Simulation summary

Cs3RbBr2I2 (R-3m), neutral Br vacancy, 32-atom cell / PBE / net spin moment of the cell 0.976 μB / largest spin moment on one atom 0.012 μB
AlBN₂, isolated sheet / rSCAN (remark: doubtful: the cell and its end members may not have kept one structure) / energy of mixing from BN and AlN as such sheets 301.8 meV/atom